DFT results

3C-SiC, boron-for-carbon substitution neighboring an aluminum-for-silicon substitution (B<sub>C</sub>–Al<sub>Si</sub>), 3C polytype, charge -1, spin 1/2, about C3v symmetry, nucleus: Si with 4 C at 1.87 to 1.89 Å, 4.66 Å from the atom with the most spin, mean of 3 alike / PBEsol on HSE06 geometries (remark: the isotropic part lacks core polarization) / ²⁹Si Fermi contact term: -4.76 MHz / b(²⁹Si) (A∥ = a + 2b): -1.18 MHz